Calculated properties

## NiLa₂Si₃(11-20) slab [P-6m2], 8.1 Å thick
DFT-PBE results
density of states within about 0.2 eV of the Fermi energy: 0.753 states/eV per atom

## 211 MAX phase vanadium aluminum carbide(10-10) slab, 5.0 Å thick
DFT-PBEsol results
remark: doubtful
density of states within about 0.2 eV of the Fermi energy: 0.633 states/eV per atom

## TiRu(110) slab [Pm-3m], 12.8 Å thick
DFT (LDA) results
density of states within about 0.2 eV of the Fermi energy: 0.613 states/eV per atom

## AlTi₂Si₃(010) slab [Amm2], 7.2 Å thick
DFT-PBE results
density of states within about 0.2 eV of the Fermi energy: 0.612 states/eV per atom

## CuAu₃ [P4/mmm]
DFT-PBEsol results
density of states within about 0.2 eV of the Fermi energy: 0.266 states/eV per atom
average band velocity magnitude at E_F: 10.11 10⁵ m/s

## MoW₆(11-20) slab [R-3], 6.0 Å thick
DFT-PBE results
density of states within about 0.2 eV of the Fermi energy: 1.059 states/eV per atom

## WHfO₄ [Cmmm]
DFT (r2SCAN) results
density of states within about 0.2 eV of the Fermi energy: 0.737 states/eV per atom

## Mn2Cu3 [C2/m], (100) surface, 3.7 Å film
DFT-PBEsol results
density of states within about 0.2 eV of the Fermi energy: 0.690 states/eV per atom
DOS spin polarization near E_F: -54.74 %
largest local magnetic moment (spin contribution): 3.760 μ_B

## ZrMg(11-20) slab [R-3m], 10.6 Å thick
WC results
density of states within about 0.2 eV of the Fermi energy: 0.993 states/eV per atom

## cadmium oxide (CdO) [Fm-3m], (001) face, 7.0 Å thick
WC results
density of states within about 0.2 eV of the Fermi energy: 0.063 states/eV per atom

## Mo₃TaSe₈ [Cm], two-dimensional structure, 2-layer-thick film
r2SCAN+SOC results
density of states within about 0.2 eV of the Fermi energy: 0.322 states/eV per atom

## Al₆Co [Immm]
DFT (LDA) results
density of states within about 0.2 eV of the Fermi energy: 0.337 states/eV per atom